Compound  Space group  System  Functional  Energy per atom referenced to the C222-ordered phase with 100% unlike pairs [meV/atom]
HfZr<sub>2</sub>TiO<sub>8</sub>  P2  P2 order with 75% unlike pairs  r²SCAN  0.391